{"formula": "densified amorphous SiO2", "case": "one NO molecule, at one cell's lowest site, centred 2.51 Å from the nearest atom of the undisturbed glass, closest contact N to O 2.57 Å, at rest", "xc": "r²SCAN+rVV10", "remark": "the glass is a bond-switching model; the search can miss sites where the gas takes an electron or reacts", "net AIM charge on the molecule [e]": -0.04, "fraction of the free-molecule spin retained on the molecule": 0.97, "intramolecular bond length [angstrom]": 1.167, "maximum atomic displacement of the glass [angstrom]": 0.20, "deformation energy of the glass [eV]": 0.09}